Q: What does DFT (r2SCAN) give for the (112) ZrCuGeSi surface (P4/nmm)?
A: The specific surface energy is 1.68 J/m².

Q: What does r2SCAN+rVV10 give for Pm-3m YPd3(100) on I4/mmm TiGa3(001)?
A: The W_sep is 3.66 J/m², the minimum interfacial distance is 2.47 Å and the Φ(YPd3) − Φ(TiGa3) is 0.200 eV.

Q: What does r2SCAN+rVV10 give for TaB2(10-11) [P6/mmm]/SrCuAs(0001) [P63/mmc]?
A: The minimum interfacial distance is 2.76 Å and the interface dipole potential is 2.20 eV.

Task: estimate the r2SCAN+rVV10 result for the NiAl(110)/YF3(001) interface (remark: this method failed a lab check: a work of adhesion's change between two substrates).
Answer: W_sep 0.650 J/m², effective work of adhesion min(W_sep, 2γ_metal) 0.652 J/m² and equilibrium wetting angle θeq 132 degrees

Q: What does r2SCAN+rVV10 with HSE06 band edges give for a Co2Si(100) [Pnma]/Rb2PtS2(001) [Immm] stack, coincidence cell 2 (remark: this method failed a lab check: a barrier's change between two metals on one substrate)?
A: The φBn is 0.748 eV and the φBp is 1.66 eV.

Q: What does HSE06 with r2SCAN's spin-orbit shift give for the WS2/WSTe vdW heterojunction?
A: The calculated band gap Eg of WSTe is 1.65 eV and the calculated band gap Eg of WS2 is 2.04 eV.

Q: What does DFT (r2SCAN) give for Ga on CdS(10-10)?
A: The interfacial energy γ is 0.370 J/m².

Task: estimate the r2SCAN+rVV10 with HSE06 band edges result for P-3m1 Ni2In3(01-11) on Imma Zn2SnO4(100) [spinel (110)] (remark: this method failed a lab check: a barrier's change between two metals on one substrate).
Answer: φBn -0.0604 eV and φBp 2.88 eV